| compound | symmetry | system | theory | remark | lattice thermal conductivity κ_L at 300 K with the defect modeled as a massless force-constant perturbation [W/(m K)] |
|---|---|---|---|---|---|
| alpha-Ga2O3 | R-3c | interstitial H, charge +1, no free-carrier scattering, 1e20 defects/cm³, averaged over directions | r2SCAN + T-matrix and Boltzmann transport | this method missed its lab check on dopants that give free carriers; the defect's scattering is probably a little low | 15.4 |